Computed values

formula, symmetry, system, functional, result
monoclinic Li5AlS4, P21/m, -, r2SCAN, static dielectric constant κ 12.0
HfZrO4, I41md, -, r2SCAN, dominant Raman mode frequency 614 1/cm; area % of the strongest Raman peak 44; Raman scattering efficiency of the most intense mode 200 ×10⁻⁹ per cm per sr; total Raman scattering efficiency 470 ×10⁻⁹ per cm per sr; average electronic dielectric constant 4.52
Zn4BeS5, I-4m2, electrons, HSE06+SOC, "max. power factor/τ (Seebeck magnitude ≥ 100 μV/K, T = 300 K) 1.9 ×10¹⁰ W/(m K² s); max. power factor/τ (Seebeck magnitude ≥ 100 μV/K, T = 600 K) 5.3 ×10¹⁰ W/(m K² s); max. power factor/τ (Seebeck magnitude ≥ 100 μV/K, T = 900 K) 21 ×10¹⁰ W/(m K² s)"
trigonal CdZnSeS, P3m1, -, r2SCAN, phonon cut-off frequency ν_max 330 1/cm; highest zone-center longitudinal optical phonon frequency 330 1/cm; mean vibrational frequency 164 1/cm; first-moment Debye temperature 314 K; width of the widest forbidden frequency range between phonon bands 36 1/cm; zero-point energy 30.4 meV per atom
cubic ordered In1.5Ga0.5O3, Ia-3, "Ga 2p XPS peak, reference: gallium, in space group 64", r2SCAN, VBM-referenced binding energy (BE) 1115.41 eV; core-level shift (CLS) -0.99 eV; initial-state CLS -3.03 eV; screening contribution to ΔEB 2.04 eV
trigonal ordered CdSe0.5S0.5, P3m1, electron transport, HSE06+SOC, Seebeck coefficient at 600 K and a carrier concentration of 1e+18 cm⁻³ -339 uV/K; Seebeck coefficient at 600 K and a carrier concentration of 1e+19 cm⁻³ -158 uV/K; Seebeck coefficient at 600 K and a carrier concentration of 1e+20 cm⁻³ -48 uV/K
cubic LiSbF4, P213, electron transport, r2SCAN+SOC, Seebeck coefficient at 600 K and a carrier concentration of 1e+18 cm⁻³ -805 uV/K; Seebeck coefficient at 600 K and a carrier concentration of 1e+19 cm⁻³ -606 uV/K; Seebeck coefficient at 600 K and a carrier concentration of 1e+20 cm⁻³ -408 uV/K; Seebeck coefficient at 600 K and a carrier concentration of 1e+21 cm⁻³ -206 uV/K
monoclinic MgNiGe2O6, C2/c, at 600 K, r2SCAN+U, frequency at 50% cumulative lattice thermal conductivity for 100 nm grains 75 1/cm; frequency at 90% cumulative lattice thermal conductivity for 100 nm grains 229 1/cm